Computed values

formula, space group, system, functional, remark, result
YAl3N4, Cm, Mg on Y's site, HSE06 hybrid DFT, -, luminescence band width at 300 K for capture of an electron by the defect with charge 0 0.60 eV
Ge4SeS3, P-1, "Ge vacancy, site 2i at 0.24 0.86 0.37, in the growth that favours it most", r2SCAN+rVV10 with HSE06 band edges, -, defect formation energy E^f for a mid-gap Fermi level 0.26 eV
(151)-oriented Nd3Ni2Sn7 surface, "Cmmm, No. 65", "outermost layer Ni, subsurface NdSn3", r2SCAN meta-GGA, -, outward displacement of the outermost Ni atoms relative to the slab centre -0.65 Å
Y2Mo3O12, "Pba2, No. 32", "cerium substituting for yttrium, Wyckoff 4c, x = 0.01, y = 0.19, z = 0", r2SCAN with HSE06 band edges, -, emission FWHM at 300 K for hole capture in charge state 0 0.67 eV
LiNbO3-type LiTaO3, -, tungsten substituting for lithium, HSE06 hybrid DFT, -, (+5/+4) thermodynamic transition level above the valence band edge 3.01 eV; (+5/+4) thermodynamic transition level below the conduction band edge 2.40 eV; (+4/+3) thermodynamic transition level above the valence band edge 3.34 eV; (+4/+3) thermodynamic transition level below the conduction band edge 2.06 eV; (+3/+2) thermodynamic transition level above the valence band edge 3.71 eV; (+3/+2) thermodynamic transition level below the conduction band edge 1.69 eV
BaLa2ZnO5, I4/mcm, "(102) surface, ending in La over O, from the bulk band edges", r2SCAN meta-GGA, -, CBM depth below vacuum 0.51 eV
(100)-oriented Mo2Si surface, "I4/mcm, No. 140", "outermost layer Mo, subsurface Si", r2SCAN meta-GGA, -, isotropic part of the surface stress tensor (positive for tension) 2.6 N/m
Sr2TaN3, "Cmc21, No. 36", -, r2SCAN with HSE06 band edges, -, p-type Fermi-level pinning energy relative to the valence band maximum 0.50 eV; n-type doping limit below the CBM -0.50 eV
(010)-oriented KMo2O2Cl7 surface, "C2/c, No. 15", "outermost layer Cl (out of KCl3), subsurface O2Cl2, 2 Mo, 2 Cl, KCl2 (out of KCl3) and KCl3, from the bulk band edges", HSE06 hybrid DFT, -, CBM depth below vacuum 5.02 eV
VSbS4, C2/m, -, r2SCAN+rVV10, -, energy cost of exfoliation per unit area (ΔE_exf) 17.9 meV/Å²; exfoliation energy E_exf 65 meV per atom; monolayer IP 6.36 eV; χ (monolayer) 5.67 eV
Zr3Te, "I-4, No. 82", dilute Sn solute, r2SCAN meta-GGA, it replaces Te; with a chemical potential of -2.31 eV for the replaced atom, solution energy relative to the elemental solute -1.71 eV
monoclinic NaSbS2, "C2/c, No. 15", "fluorine substituting for sulfur, defect formation energy minimized over growth conditions", r2SCAN with HSE06 band edges, further charges may be stable, defect formation energy E^f for a mid-gap Fermi level 0.98 eV
Sr14Sn3As12, R3, "(10-11) surface, ending in Sr over As, from the bulk band edges", r2SCAN+rVV10, -, VBM depth below vacuum 3.91 eV
BaY2Si2O7F2, "P-1, No. 2", "vacant silicon site, lattice site 2i, frac. coords [0.27, 0.93, 0.22]", HSE06 hybrid DFT, -, (+2/+1) thermodynamic transition level above the valence band edge 0.95 eV; (+2/+1) thermodynamic transition level below the conduction band edge 5.98 eV; (+1/0) thermodynamic transition level above the valence band edge 1.57 eV; (+1/0) thermodynamic transition level below the conduction band edge 5.36 eV; (0/-2) thermodynamic transition level above the valence band edge 2.81 eV; (0/-2) thermodynamic transition level below the conduction band edge 4.12 eV
alpha-Bi2Mo3O12, -, "tin substituting for bismuth, atomic position 4e: 0.09, 0.13, 0.42", r2SCAN with HSE06 band edges, -, emission FWHM at 300 K for hole capture in charge state -1 0.57 eV
ZrMn4Al8, "I4/mmm, No. 139", -, r2SCAN meta-GGA, -, magnetic moment per atom 0.74 Bohr magnetons per atom